DFT results

We ran DFT (PBEsol) on polar orthorhombic (Pca21) ZrO2 with Dy on 6.25% of the cation sites and compensating vacancies on 1.56% of the O sites (stress-free, one quasi-random Zr30Dy2O63 cell, uniform polarization reversal with the polar and spacer layers swapping roles) (remark: not checked against measurements) and found that its transition-state energy for polarization switching, relative to the initial polar state is 32.5 meV per formula unit, its end-point energy difference of the switching path (final minus initial) at fixed dopant arrangement is 16.5 meV per formula unit and its P$_s$ along c (ΔP/2) is 48.2 μC cm⁻².

We ran r²SCAN+rVV10 on Er-substituted wurtzite GaN (8.33% cation-site substitution) (stress-free, single Ga$_{44}$Er$_4$N$_{48}$ special quasirandom structure, lowest-barrier path found without constraints for polarization reversal in 48 formula units) (remark: not checked against measurements) and found that its transition-state energy for polarization switching, relative to the initial polar state is 104.1 meV per formula unit.

When HfO$_2$ (polar orthorhombic, No. 29) doped with In and Ta on 6.25% and 6.25% of the cation sites respectively (stress-free, single Hf$_{28}$In$_2$Ta$_2$O$_{64}$ special quasirandom structure, lowest-barrier path found without constraints for polarization reversal in 32 formula units) is calculated with r²SCAN+rVV10 (remark: not checked against measurements), the transition-state energy for polarization switching, relative to the initial polar state is 57.8 meV per formula unit.

When Te-substituted Pca2₁ Hf$_{0.5}$Zr$_{0.5}$O$_2$, 12.5% of cation sites (fully relaxed, one Hf$_{14}$Zr$_{14}$Te$_4$O$_{64}$ SQS, uniform shift-across (SA) switching path through Pbcm, O passing through the cation planes) is calculated with r2SCAN meta-GGA (remark: not checked against measurements), the transition-state energy for polarization switching, relative to the initial polar state is 173.4 meV per formula unit, the end-point energy difference of the switching path (final minus initial) at fixed dopant arrangement is -0.6 meV per formula unit and the P$_s$ along c (ΔP/2) is 76.1 μC cm⁻².

When vacancy-compensated Mg-doped Pca2₁ ZrO$_2$, Mg on 3.12% of cation sites and vacancies on 1.56% of O sites ((001) film, -2% biaxial strain, Zr$_{31}$MgO$_{63}$ SQS cell, homogeneous polarization switching via the tetragonal phase) is calculated with DFT (PBEsol) (remark: not checked against measurements), the transition-state energy for polarization switching, relative to the initial polar state is 31.1 meV per formula unit, the end-point energy difference of the switching path (final minus initial) at fixed dopant arrangement is 9.0 meV per formula unit and the P$_s$ along c (ΔP/2) is 56.0 μC cm⁻².

We ran r²SCAN+rVV10 on Hf$_{0.5}$Zr$_{0.5}$O$_2$ (polar orthorhombic, No. 29) doped with Y and Ta on 6.25% and 6.25% of the cation sites respectively (stress-free boundary conditions, one quasirandom Hf$_{14}$Zr$_{14}$Y$_2$Ta$_2$O$_{64}$ simulation cell, whole-cell polarization switching that swaps polar and spacer layers) (remark: not checked against measurements; another path to the same state is lower) and found that its transition-state energy for polarization switching, relative to the initial polar state is 86.2 meV per formula unit.

We ran HSE06 on r²SCAN+rVV10 geometries on wz-AlN with Si and compensating vacancies on 6.25% and 2.08% of the cation lattice sites, respectively (stress-free, single Al$_{44}$Si$_3$N$_{48}$ special quasirandom structure, collective polarization reversal through the hexagonal-BN-like intermediate) (remark: not checked against measurements) and found that its transition-state energy for polarization switching, relative to the initial polar state is 217.8 meV per formula unit.

When Sc-substituted wurtzite GaN (33.3% cation-site substitution) ((0001)-oriented film at +3% biaxial strain, single Ga$_{32}$Sc$_{16}$N$_{48}$ special quasirandom structure, lowest unconstrained polarization-switching path found for 48 formula units) is calculated with DFT (PBEsol) (remark: not checked against measurements), the transition-state energy for polarization switching, relative to the initial polar state is 59.2 meV per formula unit.